Computed values

With HSE06 ΔSCF on r2SCAN+rVV10 geometries, we obtain for a C atom (in C7H11Ru; bonded to 3 C and Ru; one of 2 alike) of the adsorbed product of the step O-H* + Ru(EtCp)(dmpd) → O-Ru(dmpd)* + EtCpH (dmpd = 2,4-dimethylpentadienyl) on OH-terminated α-cristobalite SiO2(101) bearing 4.9 single Si–OH groups per square nanometer (θ = 0.61 nm⁻²) (remark: not checked against measurements; the product may have lower forms) a core-level C 1s binding-energy shift (relative to C bonded to 3 C and Ru in gaseous Ru(EtCp)(dmpd), 1.42, 1.43, 1.50 and 2.23 Å from its heavy neighbours) of 0.62 eV.

Calculations on a C atom (bonded to 3 H and C; one of 2 alike) of intact adsorbed Ru(EtCp)2 on clean Ru(0001) (θ = 0.99 nm⁻²) with PBEsol ΔSCF on r2SCAN+rVV10 geometries (remark: not checked against measurements; at best metastable, as a reacted form is lower) yield a core-level C 1s binding-energy shift (relative to C bonded to 3 H and C in gaseous Ru(EtCp)2, after adding the adsorbate-free surface's work function) of -0.27 eV.

With r2SCAN ΔSCF on r2SCAN+rVV10 geometries, we obtain for a C atom (in C4H11NSi; bonded to 3 H and Si) of reacted SiMe3(NMe2) (split into C4H11NSi (on N and Si), H (on N) and CH3 (on Si)) on bare β-Si3N4 (0001) surface (θ = 0.67 nm⁻²) (remark: not checked against measurements; the surface is metastable, as it has a lower form; other products may be lower) an E_B(C 1s) − E_B(C 1s of C bonded to 3 H and one Si in SiMe3(NMe2) gas) of 0.63 eV, an initial-state C 1s binding-energy shift vs. C bound to 3 H and Si in gas-phase (dimethylamino)trimethylsilane (DMATMS) of 1.81 eV and a ΔBE_FS(C 1s) (final-state term, vs C bonded to 3 H and Si in gas-phase Me3SiNMe2) of -1.18 eV.

Calculations on the C_Al–C_Al pair in alpha-Al2O3 (charge -2, atom: C with 1 C at 1.31 Å and 2 O at 1.32 to 1.42 Å, part of the defect) with r2SCAN ΔSCF (remark: such values missed their lab check; less sure, as charge may have moved towards the hole) yield a C 1s core-level shift with respect to C_Al in the +1 charge state of -5.66 eV and a core-hole screening contribution to the C 1s binding-energy shift with respect to substitutional C_Al with charge +1 of -0.14 eV.

With HSE06 ΔSCF on r2SCAN+rVV10 geometries, we obtain for a C atom (bonded to 3 H and Si; one of 2 alike) of intact adsorbed SiMe2(NMe2)2 on amorphous InGaZnO4 surface at a coverage of 6.9 OH per nm² (θ = 0.86 nm⁻²) (remark: not checked against measurements; one small patch, and a learned potential made the glass; the surface is metastable, as it has a lower form; a bond of the surface opens) a C 1s photoemission peak shift on the binding-energy scale, taking C coordinated to 3 H and one Si in vapor-phase SiMe2(NMe2)2 as zero of -0.45 eV.

With PBEsol ΔSCF on r2SCAN+rVV10 geometries, we obtain for a C atom (in C2H5; bonded to 2 H and C, and to Si of the surface) of reacted AlEt3 (split into C4H10AlCl (with Cl from the slab, with no bond to the surface) and C2H5 (on Si)) on Cl-terminated Si(100)-(2×1) (one Cl per dimer atom) (θ = 0.85 nm⁻²) (remark: not checked against measurements; other products may be lower) a carbon 1s core-electron binding energy shift (ΔCEBE) from C bonded to 2 H, C and Al in an isolated Al(C₂H₅)₃ molecule of -0.48 eV.

Calculations on a C atom (bonded to 1 C at 1.65 Å and 3 Si at 1.92 to 1.93 Å; bonded to the added C; 6.3 Å into the 4H-SiC from the interface at the Si face (0001) of 4H-SiC) at C on Si's site (charge 0; 5.8 Å into the 4H-SiC from the interface at the Si face (0001) of 4H-SiC) in a stack of 4H-SiC with a nitrided SiO2 dielectric on its polar faces with PBEsol ΔSCF on HSE06 geometries (remark: atoms' shifts narrowly missed their lab check; one small model of the interface) yield a ΔBE(C 1s) vs. the interior average of defect-free 4H-SiC of 0.62 eV, a carbon 1s chemical shift excluding final-state screening, referred to the average photoemission line inside the defect-free SiC (4H polytype) of 0.72 eV and a core-hole relaxation contribution to the C 1s chemical shift vs. the defect-free 4H-SiC interior average of -0.10 eV.

With PBEsol ΔSCF on r2SCAN+rVV10 geometries, we obtain for a C atom (in C2H5; bonded to 2 H and C, and to 2 Ru of the surface; one of 2 alike) of reacted GaEt3 (split into C2H5Ga (on Al and Ru) and 2 × C2H5 (on Ru)) on bare RuAl (110) substrate (θ = 1.00 nm⁻²) (remark: not checked against measurements; other products may be lower) a core-level C 1s binding-energy shift (relative to C bonded to 2 H, C and Ga in gaseous GaEt3, after adding the adsorbate-free surface's work function) of 0.09 eV.

Calculations on a C atom (bonded to H, 2 C and Ru, and to Ti of the surface; C-C 1.49 Å, C-Ru 2.23 Å, C-surface Ti 2.39 Å) of intact adsorbed RuCp2 on bare C54-TiSi2(001) (coverage 0.64 per nm²) with PBEsol ΔSCF on r2SCAN+rVV10 geometries (remark: not checked against measurements; the thin slab distorts; the surface is metastable, as it has a lower form; partly dissociated, with a bond stretched by over 18%) yield a C 1s core-level shift relative to C bonded to H, 2 C and Ru in gas-phase RuCp2 (adsorbate-free surface's work function added) of -1.80 eV.

Calculations on a C atom (bonded to 3 C and Ru; C-C 1.45 to 1.51 Å, C-Ru 2.29 Å) of intact adsorbed Ru(EtCp)2 on clean Rh(111) (θ = 1.01 nm⁻²) with r2SCAN ΔSCF on r2SCAN+rVV10 geometries (remark: not checked against measurements; partly dissociated, with a bond stretched by over 18%) yield a core-level C 1s binding-energy shift (relative to C bonded to 3 C and Ru in gaseous Ru(EtCp)2, after adding the adsorbate-free surface's work function) of -0.89 eV, an initial-state part of the C 1s shift (relative to C bonded to 3 C and Ru in gaseous Ru(EtCp)2, after adding the adsorbate-free surface's work function) of 1.56 eV and a final-state (screening) part of the C 1s shift (relative to C bonded to 3 C and Ru in gaseous Ru(EtCp)2, after adding the adsorbate-free surface's work function) of -2.45 eV.

With PBEsol ΔSCF on r2SCAN+rVV10 geometries, we obtain for a C atom (in C3H7Cl2Si; bonded to 2 H, C and Si) of reacted Si(nPr)Cl3 (split into C3H7Cl2Si (on O) and Cl (on Mo)) on Mo(110) with one threefold-site O atom per two top-layer Mo atoms (2×1 periodicity) (θ = 0.89 nm⁻²) (remark: not checked against measurements; other products may be lower) a core-level C 1s binding-energy shift (relative to C bonded to 2 H, C and Si in gaseous Si(nPr)Cl3, after adding the adsorbate-free surface's work function) of -1.01 eV.

With PBEsol ΔSCF on r2SCAN+rVV10 geometries, we obtain for a C atom (bonded to H and 2 C; one of 4 alike) of intact adsorbed benzotriazole on clean Cu(111) (θ = 1.14 nm⁻²) (remark: not checked against measurements) a core-level C 1s binding-energy shift (relative to C bonded to H and 2 C in gaseous benzotriazole, 1.38 and 1.40 Å from its heavy neighbours, after adding the adsorbate-free surface's work function) of -1.17 eV.

With r2SCAN ΔSCF on r2SCAN+rVV10 geometries, we obtain for a C atom (in C4F4; bonded to 2 C and F) of reacted hexafluorobutadiene (split into C4F4 (on O and Zr) and 2 × F (on Zr)) on bare monoclinic ZrO2(-111) (coverage 0.75 per nm²) (remark: not checked against measurements; other products may be lower) a core-level C 1s binding-energy shift (relative to C bonded to 2 C and F in gaseous C4F6) of -1.76 eV, an initial-state part of the C 1s shift (relative to C bonded to 2 C and F in gaseous C4F6) of -0.02 eV and a final-state (screening) part of the C 1s shift (relative to C bonded to 2 C and F in gaseous C4F6) of -1.74 eV.

With PBEsol ΔSCF on r2SCAN+rVV10 geometries, we obtain for a C atom (bonded to H and 2 C, and to Co of the surface; one of 2 alike) of intact adsorbed CpH on Si-terminated bare CoSi2(111) surface (outermost trilayer Si-Co-Si) (θ = 0.91 nm⁻²) (remark: not checked against measurements) a core-level C 1s binding-energy shift (relative to C bonded to H and 2 C in gaseous CpH, 1.35 and 1.46 Å from its heavy neighbours, after adding the adsorbate-free surface's work function) of -1.06 eV.

Calculations on a C atom (bonded to 3 H and Si; one of 5 alike) of intact adsorbed SiMe3(NHSiMe3) on clean W(110) (θ = 0.88 nm⁻²) with PBEsol ΔSCF on r2SCAN+rVV10 geometries (remark: not checked against measurements; at best metastable, as a reacted form is lower; the hole is probably overscreened in this small cell; a charge-transfer final state, so the main line may lie higher) yield a core-level C 1s binding-energy shift (relative to C bonded to 3 H and Si in gaseous SiMe3(NHSiMe3), after adding the adsorbate-free surface's work function) of 0.26 eV.

With r2SCAN ΔSCF on r2SCAN+rVV10 geometries, we obtain for a C atom (bonded to 3 H and N; C-N 1.48 Å; one of 5 alike) of intact adsorbed Al(NMe2)3 on bare NiAl (110) substrate (θ = 1.08 nm⁻²) (remark: not checked against measurements) a core-level C 1s binding-energy shift (relative to C bonded to 3 H and N in gaseous Al(NMe2)3, after adding the adsorbate-free surface's work function) of -0.84 eV, an initial-state part of the C 1s shift (relative to C bonded to 3 H and N in gaseous Al(NMe2)3, after adding the adsorbate-free surface's work function) of 1.17 eV and a final-state (screening) part of the C 1s shift (relative to C bonded to 3 H and N in gaseous Al(NMe2)3, after adding the adsorbate-free surface's work function) of -2.01 eV.